DFT results

We ran DFT-HSE06 on AgAlGeSeS3 [P1] and found that its energy relative to the composition-weighted average of AgAlGeSe₄ and AgAlGeS₄ in their I4̄ forms is 3.030 meV per atom.